Calculated properties

When Mn2CoZnF8 (P2/m) is calculated with PBE+U, the net magnetic moment is 1.08 μB per atom.
When WNbS4 (P-6m2) is calculated with PBE, the density of states within about 0.4 eV of the Fermi level is 0.358 states/eV per atom.